| formula | space group | case | method | remark | result |
|---|---|---|---|---|---|
| Ca3InO | Pm-3m | Hf substituting for Ca, 1 in 21 | SevenNet-0 (machine-learned potential) | - | ΔE_sub 1.08 eV |
| Ga8P3As3Sb2 | Amm2, orthorhombic | neutral V(As) defect (site 1 of 2), 32-atom supercell | r2SCAN meta-GGA | - | average outward displacement of the defect's nearest neighbors -0.216 Å; largest host-atom relaxation distance 1.056 Å |
| La3GeS2 | Immm, orthorhombic | (001)-oriented surface, 12.5 Å thick | r2SCAN meta-GGA | - | E_vac − E_F 2.05 eV |
| CaSi2 | I41/amd | Ba substituting for Ca, 1 in 10 | r²SCAN+SOC | - | electronic density of states near the Fermi level (within about 0.4 eV) 0.269 states/eV per atom |
| HfTiAsP | P-3m1, trigonal | (11-20)-oriented surface, 9.0 Å thick | rev-vdW-DF2 | - | electronic density of states near the Fermi level (within about 0.2 eV) 0.586 states/eV per atom |
| FePt2Ga | I4/mmm, tetragonal | (100)-oriented surface, 3.9 Å thick | HSE06 hybrid DFT | doubtful: the cells may be in different spin or electronic states, so their differences needn't come from the stated change | net magnetic moment μ 0.93 Bohr magnetons per atom |
| PdPtGe | I-4m2 | - | r2SCAN meta-GGA | - | theoretical band gap E_g 0.00 eV |
| HfZrTi2N4 | P4mm, tetragonal | Nb(Ti) defect (site 2 of 2), substituted fraction x = 1/8 | SevenNet-l3i5 (machine-learned potential) | - | ΔE_sub 1.38 eV |